We ran DFT (r2SCAN) on orthorhombic La4Au2O [Cmce] and found that its nearest neighbours (La–O) is 2.52 Å and its nearest neighbours (La–Au) is 2.93 Å.
When Pd4Pt3Cu2 [C2/m] is calculated with DFT (r2SCAN), the states at Fermi level with spin-orbit coupling is 1.01 per eV per atom.
When HfPd9Cu2 [P4/mmm] is calculated with DFT (r2SCAN), the plasma frequency is 3.58 eV, the rms Fermi velocity is 2.94 ×10⁵ m/s, the resistivity times mean free path is 14.0 ×10⁻¹⁶ Ω m², the lowest plasma frequency is 3.56 eV, the highest plasma frequency is 3.60 eV and the resistivity times mean free path along best axis is 13.4 ×10⁻¹⁶ Ω m².
When hexagonal NaBC [P-6m2] is calculated with DFT (r2SCAN), the r2SCAN gap without the coupling is 0.65 eV.
We ran DFT (r2SCAN) on monoclinic PtRuO4 [P2_1/c] and found that its formation energy is -0.93 eV/atom.
When triclinic Co2Ni4Rh3 [P-1] is calculated with DFT (r2SCAN), the magnetisation is 1.10 T and the spin polarisation at Fermi level is -66 %.
We ran r2SCAN+rVV10 on triclinic RbKSnSe3 [P-1] and found that its electron density of states mass is 0.44 m_e, its effective density of conduction states at 300 K is 7.4e+18 per cm³, its distance to the next conduction band is 0.31 eV, its hole mass is 1.7 m_e, its hole density of states mass is 4.3 m_e and its effective density of valence states at 300 K is 2.2e+20 per cm³.
We ran DFT (r2SCAN) on orthorhombic CrPt2Si3 [Pmc2_1] and found that its resistivity times mean free path along worst axis is 74.4 ×10⁻¹⁶ Ω m².
We ran DFT (r2SCAN) on CuMgTi(PO4)3 [R3c] and found that its quadrupole coupling size (Mg) is 4.98 MHz, its highest NQR line (Mg) is 1.50 MHz, its field gradient Vzz (Ti) is 0.22 ×10²¹ V/m², its field gradient's asymmetry (Ti) is 0.00, its quadrupole coupling size (Ti) is 1.29 MHz and its highest NQR line (Ti) is 0.276 MHz.
When tetragonal VWPt14 [P4/mmm] is calculated with DFT (r2SCAN), the sizes of spin moments (with spin-orbit coupling, V) is 1.45 μB.
We ran r2SCAN+U on A-site-ordered perovskite CaCu3Fe4O12 [Im-3] and found that its interband ε2 (3 eV) is 6.6 and its interband ε2 (5 eV) is 3.4.
When AsSe [P212121] is calculated with r2SCAN+rVV10 shifted to the HSE06 gap, the refractive index at 589 nm (along a) is 3.90, the refractive index at 589 nm (along b) is 4.29 and the refractive index at 589 nm (along c) is 3.38. Experiment gives AsSe (amorphous) a refractive index of 3.101 (film, at 632.8 nm, after halogen lamp exposure) and a refractive index of 2.874 (film, at 632.8 nm, before light exposure).
We ran DFT (r2SCAN) on Sr2Mg3Zn2 [C2/m] and found that its resistivity times mean free path along worst axis is 24.6 ×10⁻¹⁶ Ω m².
When monoclinic Am2(CN2)3 [C2/m] is calculated with DFT (r2SCAN), the calculated band gap with spin-orbit coupling is 0.00 eV.
When monoclinic Hf2CoP [P2_1/m] is calculated with DFT (r2SCAN), the mean Bader basin volume (Hf) is 14.0 Å³, the mean Bader basin volume (Co) is 16.9 Å³ and the mean Bader basin volume (P) is 19.3 Å³.
We ran DFT (r2SCAN) on orthorhombic Pt2Sb [Aea2] and found that its nearest neighbours (Pt–Sb) is 2.59 Å.
When tetragonal Li3CuO3 [P4_2/mnm] is calculated with r2SCAN shifted to the HSE06 gap, the onset of direct absorption at 1 per μm is 3.17 eV, the calculated onset above band gap is 0.24 eV, the onset of direct absorption at 10 per μm is 3.29 eV, the direct absorption at 589 nm is 0.00 per μm and the efficiency of an ideal solar cell 0.5 μm thick by direct absorption is 2.9 %.
When BiIr4S8 [C2/m] is calculated with DFT (r2SCAN), the mean Bader basin volume (Bi) is 27.5 Å³, the mean Bader basin volume (Ir) is 15.5 Å³ and the mean Bader basin volume (S) is 18.4 Å³.
We ran r2SCAN+U+rVV10 on monoclinic Ti2I3Cl3 [Pm] and found that its electron density of states mass is 11 m_e, its effective density of conduction states at 300 K is 9.5e+20 per cm³, its distance to the next conduction band of its spin is 0.00 eV, its hole mass is 3.7 m_e, its hole density of states mass is 6.3 m_e and its effective density of valence states at 300 K is 3.9e+20 per cm³.
We ran DFT (r2SCAN) on La2GeS5 [Pbam] and found that its field gradient Vzz (La) is 5.73 ×10²¹ V/m², its field gradient's asymmetry (La) is 0.31, its quadrupole coupling size (La) is 28.6 MHz, its highest NQR line (La) is 6.06 MHz, its field gradient Vzz (Ge) is -3.96 ×10²¹ V/m² and its field gradient's asymmetry (Ge) is 0.40.
When CsRhH4 [C2/c] is calculated with DFT (r2SCAN), the electron mass (at 13° from the normal to the ab plane) is 0.33 m_e, the electron mass (along b) is 0.97 m_e and the electron mass (at 13° from a) is 1.6 m_e.
We ran DFT (r2SCAN) on the 119Sn Mössbauer spectrum of orthorhombic Y3Co2Sn3 [Cmcm] and found that its mean isomer shift against CaSnO3 or SnO2 is 1.75 mm/s.
When tetragonal MgHg2Cd2Te5 [I-4m2] is calculated with r2SCAN+rVV10, the elastic constant (C11) is 64.3 GPa, the elastic constant (C12) is 25.3 GPa, the elastic constant (C13) is 36.8 GPa, the elastic constant (C33) is 51.5 GPa, the elastic constant (C44) is 19.3 GPa and the elastic constant (C66) is 7.8 GPa.
When orthorhombic K4CaSi3O9 [Ama2] is calculated with DFT (r2SCAN), the field gradient Vzz (Ca) is -1.69 ×10²¹ V/m², the field gradient's asymmetry (Ca) is 0.68, the quadrupole coupling size (Ca) is 1.67 MHz and the highest NQR line (Ca) is 0.340 MHz.